With PBE+D3(BJ), we obtain for Ge<sub>Sb</sub> in BiSbSeTe<sub>2</sub> in No. 160 (substitution level 1/7) a lattice constant a of 4.217 Å, a lattice constant c of 29.49 Å, a mean distance from the doped site to its 6 nearest neighbours of 2.987 Å and a change in volume per atom of -0.846 %.
Calculations on beta-Sn3N4 in P63/m with PBE yield a lattice constant a of 8.940 Å and a lattice constant c of 3.470 Å.
Calculations on P<sub>Se</sub> (site 3 of 3) in Ga<sub>2</sub>In<sub>2</sub>Se<sub>3</sub>Te in No. 156 (with 8.33% phosphorus) with PBE+D3(BJ) yield a lattice constant a of 3.974 Å, a lattice constant c of 16.18 Å, a mean distance from the doped site to its 3 nearest neighbours of 2.513 Å and a change in volume per atom of -1.643 %.
Calculations on CaZrS3 in R32 with PBE yield a lattice constant a of 6.810 Å, a lattice constant c of 17.98 Å, a density of 3.138 g/cm³, a mean distance to the nearest neighbour of 2.619 Å and a mean distance from Zr to its 6 nearest neighbours of 2.590 Å.
With r2SCAN, we obtain for LiCoAs in P4/nmm a lattice constant a of 3.708 Å and a lattice constant c of 6.110 Å.
Calculations on GeSi<sub>3</sub> in No. 187 with PBEsol yield a lattice constant a of 3.874 Å and a lattice constant c of 12.78 Å.
With PBE, we obtain for Ge<sub>Al</sub> in Cr3Si-type AlMo<sub>3</sub> (substitution level 1/8) a lattice constant a of 4.965 Å, a mean distance from the doped site to its 12 nearest neighbours of 2.776 Å and a change in volume per atom of -0.047 %.
With PBE+D3(BJ), we obtain for the tantalum tin selenide TaSnSe<sub>4</sub> in No. 164 a lattice constant a of 3.585 Å and a lattice constant c of 24.48 Å.
Calculations on P<sub>Ge</sub> (site 1 of 4) in tin germanide SnGe<sub>4</sub> in No. 12 (with 12.5% phosphorus) with PBE yield a lattice constant a of 13.64 Å, a lattice constant b of 4.368 Å, a lattice constant c of 10.03 Å, a mean distance from the doped site to its 4 nearest neighbours of 2.472 Å and a change in volume per atom of -1.528 %.
With PBE, we obtain for the palladium hafnium oxide PdHfO<sub>3</sub> in No. 148 a lattice constant a of 5.490 Å, a lattice constant c of 14.78 Å and a density of 8.595 g/cm³.
With PBE, we obtain for Au<sub>Pt</sub> (next to 1 Al, 3 P and 4 Ti) in titanium platinum aluminum phosphide Ti<sub>2</sub>Pt<sub>2</sub>AlP in No. 160 (substitution level 1/8) a lattice constant a of 4.208 Å, a lattice constant c of 20.70 Å, a mean distance from the doped site to its 8 nearest neighbours of 2.647 Å and a change in volume per atom of 1.238 %.
With PBE, we obtain for intermetallic PdIn in No. 123 (ε<sub>biaxial</sub> = +1%, strain plane (001)) a lattice constant a of 3.339 Å and a lattice constant c of 3.258 Å.
Calculations on NaCl-type SnS with PBEsol yield a lattice constant a of 5.728 Å, a density of 5.328 g/cm³, a mean distance to the nearest neighbour of 2.864 Å and a mean distance from Sn to its 6 nearest neighbours of 2.864 Å. As measured, it has a = 5.8 Å (NaCl type, 298 K). As measured, SnS (Pnma) has a density of 5.08 g/cm³ (288 to 298 K).
With r2SCAN, we obtain for In<sub>Hf</sub> in hafnium telluride HfTe<sub>2</sub> in No. 227 (substitution level 1/16) a lattice constant a of 11.56 Å, a mean distance from the doped site to its 6 nearest neighbours of 2.992 Å and a change in volume per atom of 0.687 %.
With r2SCAN, we obtain for the yttrium aluminum oxide YAlO<sub>3</sub> in No. 155 a lattice constant a of 5.349 Å and a lattice constant c of 13.77 Å.
With PBEsol, we obtain for Li<sub>Na</sub> in rock-salt NaI (substitution level 1/16) a lattice constant a of 6.379 Å, a mean distance from the doped site to its 6 nearest neighbours of 3.079 Å and a change in volume per atom of -1.291 %.
With PBEsol, we obtain for InGa2N3 in Cm a lattice constant a of 17.10 Å, a lattice constant b of 3.283 Å and a lattice constant c of 5.726 Å.
With PBE, we obtain for the aluminum tantalum oxide AlTaO<sub>4</sub> in No. 36 a lattice constant a of 3.637 Å, a lattice constant b of 16.11 Å, a lattice constant c of 5.020 Å, a density of 6.141 g/cm³, a mean distance to the nearest neighbour of 1.852 Å and a mean distance from Ta to its 5 nearest neighbours of 1.960 Å. Experimentally, AlTaO4 (alumotantite, Pbcn) has a density of 7.47 g/cm³.
Calculations on P<sub>Ge</sub> in GeSi<sub>5</sub> in No. 36 (with 25% phosphorus) with r2SCAN yield a lattice constant a of 3.912 Å, a lattice constant b of 10.66 Å, a lattice constant c of 12.54 Å, a mean distance from the doped site to its 4 nearest neighbours of 2.333 Å and a change in volume per atom of -1.100 %.
Calculations on C<sub>N</sub> in In<sub>2</sub>NAs in No. 160 (1 in every 7, with -2% equibiaxial strain parallel to (0001) in the ordered crystal's frame) with PBE yield a lattice constant a of 3.847 Å, a lattice constant c of 20.38 Å, a mean distance from the doped site to its 4 nearest neighbours of 2.251 Å and a change in volume per atom of 0.511 %.
With PBEsol, we obtain for Mo<sub>Ti</sub> in zirconium titanium nitride Zr<sub>2</sub>TiN<sub>3</sub> in No. 164 (substitution level 1/4) a lattice constant a of 3.159 Å, a lattice constant c of 7.643 Å, a mean distance from the doped site to its 6 nearest neighbours of 2.208 Å and a change in volume per atom of 0.180 %.
Calculations on Hf<sub>Ta</sub> in LiNbO3-type TaLiO<sub>3</sub> (with 12.5% hafnium) with PBE yield a lattice constant a of 5.206 Å, a lattice constant c of 14.00 Å, a mean distance from the doped site to its 6 nearest neighbours of 2.076 Å and a change in volume per atom of 1.049 %.
With PBE, we obtain for In<sub>Si</sub> (next to 4 Ge) in SiGe in No. 6 (substitution level 1/16) a lattice constant a of 6.583 Å, a lattice constant b of 3.949 Å, a lattice constant c of 6.902 Å, a mean distance from the doped site to its 4 nearest neighbours of 2.594 Å and a change in volume per atom of 1.706 %.
Calculations on ZrHfSi<sub>2</sub>O<sub>8</sub> in No. 82 with PBE yield a lattice constant a of 4.763 Å, a lattice constant c of 10.60 Å, a density of 6.271 g/cm³, a mean distance to the nearest neighbour of 1.746 Å and a mean distance from Hf to its 8 nearest neighbours of 2.214 Å.
With r2SCAN, we obtain for the gallium aluminum nitride Ga<sub>2</sub>AlN<sub>3</sub> in No. 119 a lattice constant a of 3.153 Å, a lattice constant c of 13.34 Å, a density of 5.221 g/cm³, a mean distance to the nearest neighbour of 1.919 Å and a mean distance from N to its 4 nearest neighbours of 1.929 Å.
With r2SCAN, we obtain for Al<sub>In</sub> in L21 InAu<sub>2</sub>Lu (with 25% aluminum) a lattice constant a of 6.826 Å, a mean distance from the doped site to its 8 nearest neighbours of 2.847 Å and a change in volume per atom of -1.911 %.
Calculations on P<sub>S</sub> in 1T-TiS<sub>2</sub> (doped at 1 in 18, biaxially strained by +1.5% in the (0001) plane) with PBE+D3(BJ) yield a lattice constant a of 3.412 Å, a lattice constant c of 5.424 Å, a mean distance from the doped site to its 3 nearest neighbours of 2.448 Å and a change in volume per atom of -1.101 %.
Calculations on Bi<sub>Mg</sub> (site 2 of 2) in magnesium cadmium zinc oxide Mg<sub>2</sub>CdZnO<sub>4</sub> in No. 6 (with 25% bismuth) with PBEsol yield a lattice constant a of 5.398 Å, a lattice constant b of 3.436 Å, a lattice constant c of 6.039 Å, a mean distance from the doped site to its 4 nearest neighbours of 2.260 Å and a change in volume per atom of 8.589 %.
Calculations on Hg substituting for Ag in Li4AgInSn2 in R-3m (1 in 4) with PBEsol yield a lattice constant a of 4.660 Å, a lattice constant c of 22.87 Å, a mean distance from the doped site to its 8 nearest neighbours of 2.841 Å and a change in volume per atom of 1.084 %.
Calculations on the hafnium titanium nitride HfTi<sub>5</sub>N<sub>6</sub> in No. 2 with PBEsol yield a lattice constant a of 3.017 Å, a lattice constant b of 5.221 Å and a lattice constant c of 7.965 Å.
With PBEsol, we obtain for the yttrium gallium aluminum nitride Y<sub>3</sub>GaAlN<sub>5</sub> in No. 8 a lattice constant a of 10.62 Å, a lattice constant b of 3.225 Å and a lattice constant c of 8.042 Å.
With PBE+D3(BJ), we obtain for S<sub>Se</sub> (site 2 of 4) in 4H-NbSe<sub>2</sub> in No. 187 (substitution level 1/24) a lattice constant a of 3.421 Å, a lattice constant c of 24.47 Å, a mean distance from the doped site to its 3 nearest neighbours of 2.467 Å and a change in volume per atom of -0.371 %.